- TiCo3Al2 [P-3m1]: r²SCAN density of states within about 0.2 eV of the Fermi level 0.387 states/eV per atom, spin polarisation near the Fermi level 72.58 %, largest spin moment on one atom 0.694 μB
- MgZn2O3 [Cmc21]: rigid-ion Morse (force field) volume 12 Å³/atom
- Fe8Co7Ni [P4/mmm], +1% biaxial strain in the (001) plane, other dimensions held: EAM (force field) energy relative to the unstrained cell 2.625 meV/atom, mean in-plane stress, positive in tension 3.607 GPa
- Sr3HfTi2O9 [Cmmm], -2% biaxial strain in the (001) plane: GGA-PBEsol longest distance from O to its first shell of neighbours 2.014 Å, strain normal to the (001) plane 1.101 %
- La2TiMoN4 [P-6m2]: LAK density of states within about 0.2 eV of the Fermi level 0.262 states/eV per atom
- MoNbS4 [P-6m2], (0001)-plane biaxial strain: +2.4%: RPBE density of states within about 0.2 eV of the Fermi level 0.461 states/eV per atom
- GaAl2N3 [Immm]: GGA-PBEsol hole mass (harmonic mean over directions) 0.710 m_e
- InGa3S4 [P3m1]: PET-OMat-S+D3(BJ) (machine-learned potential) shear modulus (Hill average) 21.09 GPa, Young's modulus (Hill average) 52.31 GPa, elastic constant C11 100.7 GPa, elastic constant C12 28.30 GPa, elastic constant C13 10.80 GPa, elastic constant C33 39.12 GPa
- ZrW2Mo [P2/m]: MACE-MPA-0 (machine-learned potential) volume 17 Å³/atom
- L12 Ni3Ge, using the Ni3Mn cell parameters: MS2 (remark: doubtful) density of states within about 0.2 eV of the Fermi level 0.509 states/eV per atom, spin polarisation near the Fermi level -43.71 %
- WMo2 [Fmmm], shear strain of +1.2% between the [100] and [001] directions: EAM (force field) energy relative to the unstrained cell 0.892 meV/atom, shear stress 1.514 GPa
- Be5Fe2Al4 [C2/m]: GGA-PBE lattice constant a 7.536 Å, lattice constant b 4.372 Å, lattice constant c 7.810 Å, density 3.529 g/cm³, mean distance to the nearest neighbour 2.306 Å, β of the conventional cell 104.5 °
- V3Hf2Ta3C8 [Pm], (100)-plane biaxial strain: +1%: GGA-PBEsol calculated band gap 0.0 eV
- Ru2Cr4O11 [C2/m]: r²SCAN largest spin moment on one atom 2.710 μB
- TiFeRuO5 [P-1]: PBE+U largest spin moment on one atom 3.690 μB
- BaSrYTaO6 [F-43m]: GGA-PBE density 6.462 g/cm³, mean distance to the nearest neighbour 2.225 Å, lattice constant a 8.468 Å, mean distance from the Y site to its 6 nearest neighbours 2.230 Å